First-principles data

tetragonal Co6PtNi (P4/mmm, no. 123)
functional: SevenNet-0 (machine-learned potential)
modulus of rigidity (Hill average): 63.24 GPa
modulus of elasticity (Hill average): 171.8 GPa
c11: 259.6 GPa
c12: 189.9 GPa
c13: 170.2 GPa
c33: 239.3 GPa

rhombohedral ordered Ga0.5Al1.5O3 (R-3, no. 148)
functional: GGA-PBE
modulus of rigidity (Hill average): 111.3 GPa
modulus of elasticity (Hill average): 277.2 GPa
c11: 405.4 GPa
c12: 130.6 GPa
c13: 68.48 GPa